DFT results

With transition-state theory on HSE06-D3(BJ)//r²SCAN+rVV10, we obtain for the reaction SiH4(g) → SiH3* + H* (dissociative adsorption) at the two atoms of one dimer (bare Si and bare Si) on clean silicon (001) surface with a 2×1 reconstruction (2.36 nm² cell) (remark: r2SCAN+rVV10 missed its lab check on barriers) a log10 of the rate of crossing the barrier in s⁻¹ (from the gas at 1 Torr, per free site, 400 °C) of 4.2, a log10 of the rate of crossing the barrier in s⁻¹ (from the gas at 1 Torr, per free site, 600 °C) of 3.9, a log10 of the rate of crossing the barrier in s⁻¹ (from the gas at 1 Torr, per free site, 800 °C) of 3.8, a log10 of the rate of crossing the barrier in s⁻¹ (from the gas at 1 Torr, per free site, 1000 °C) of 3.8, a log10 of the rate constant of crossing the barrier in s⁻¹ (from the adsorbed state, 400 °C) of 10.2 and a log10 of the rate constant of crossing the barrier in s⁻¹ (from the adsorbed state, 600 °C) of 10.6. Calculations on the reaction O-AlMe(OiPr)* + NH2 → O-Al(OiPr)(CH2)* + NH3 (hydrogen abstraction by a radical; following O-H* + AlMe2(OiPr) → O-AlMe(OiPr)* + CH4; the grafted Al is bonded to one O and one OH of the surface) on α-cristobalite SiO2(101) with 4.9 single silanols per nm² (1.63 nm² cell) with transition-state theory on rev-vdW-DF2//r²SCAN+rVV10 (remark: not checked against measurements; a lower path may exist; depends by tenths of an eV on whether the radical is hydrogen-bonded; depends on whether the radical takes a hydrogen bond) yield a log10 of the rate of crossing the barrier in s⁻¹ (from the gas at 1 Torr, per free site, 100 °C) of 3.7, a log10 of the rate of crossing the barrier in s⁻¹ (from the gas at 1 Torr, per free site, 200 °C) of 3.6, a log10 of the rate of crossing the barrier in s⁻¹ (from the gas at 1 Torr, per free site, 300 °C) of 3.6 and a log10 of the rate of crossing the barrier in s⁻¹ (from the gas at 1 Torr, per free site, 400 °C) of 3.6.